Simulation summary

formula; space group; system; theory; total spin magnetic moment of the cell [μB]; largest local spin magnetic moment μ_spin [μB]
TiCa2O4; Fddd, no. 70; neutral calcium monovacancy (V_Ca), 28-atom cell; r2SCAN+rVV10; 2; 0.365